At the r2SCAN level, orthorhombic LuBiO3 (Pnma) (300 K) shows a phononic part of the thermal conductivity of 4.9 W/mK, a monoisotopic lattice thermal conductivity of 4.9 W/mK, a lattice contribution to the thermal conductivity with 100 nm grains of 3.4 W/mK, a lattice thermal diffusivity αL of 2.0 mm²/s, a volumetric heat capacity at constant volume of 2.45 MJ/(m³ K) and a specific-heat-weighted anharmonic phonon linewidth in percent of frequency of 2.4. According to r2SCAN, A15 Ta3Sb has a pressure coefficient of the highest-frequency mode of 2.3 cm-1/GPa, a Grüneisen parameter γi of the highest-wavenumber mode of 2.15, a minimum Grüneisen coefficient of vibrational modes with wavenumbers of at least 50 cm-1 of 1.6 and a B0 of 199 GPa.